According to DFT-PBEsol, a substitutional Au impurity at the Co site (AuCo) in HfCo$_2$Ga (P4/mmm) (1/16 substitution) (remark: doubtful: the average over energy may be far from the value at the Fermi level itself, and can even change the other way) has a density of states within about 0.4 eV of the Fermi level of 0.763 states/eV per atom.